At the GGA-PBEsol level, the La2WN4 (001) surface (space group Fddd) (16.4 Å film) shows a theoretical band gap of 1.21 eV.
According to HSE, KNaTeBr6 (space group P312) (remark: doubtful: it includes the strain energy of another functional's geometry) has an energy of formation of -1.06 eV/atom.
At the HISS+SOC level, the MgBiO3 (11-20) surface (space group R-3) (11.1 Å film) shows a theoretical smallest direct gap of 3.018 eV.
According to WC, the Fe3In (0001) surface (space group P63/mmc) (8.4 Å film) has a density of states within about 0.2 eV of the Fermi level of 0.959 states/eV per atom, a spin polarisation near the Fermi level of -60.69 % and a largest spin moment on one atom of 2.521 μB.
According to GGA-PBEsol, Zn-site Mn (MnZn) (site 3 of 4) in Cd3Zn4O7 (space group Cm) (1 in 12) (remark: doubtful: the moment doesn't fit the electron count, so bands are partly filled on this k-mesh) has a net spin moment of the cell of 4.853 μB and a largest spin moment on one atom of 3.819 μB.
At the r2SCAN-L level, As-site Si (SiAs) in ScPd4As2 (space group P42/mnm) (1 in 8) shows a density of states within about 0.4 eV of the Fermi level of 0.577 states/eV per atom.
According to WC, Ba-site La (LaBa) (site 1 of 2) in BaAlGe (space group P63/mmc) (1 in 16) (remark: doubtful: it includes the strain energy of another functional's geometry) has a substitution energy of -0.27 eV.
According to GGA-PBEsol, Ca-site Cu (CuCa) (site 2 of 2) in Ca2ScAgTe4 (space group P2/m) (1 in 8) has a substitution energy of 3.72 eV.